First-principles data

r²SCAN+rVV10 with HSE06 band edges run on Cd4Te3S (space group Pmn21), S vacancy, in the growth that favours it most finished: midgap formation energy = 1.16 eV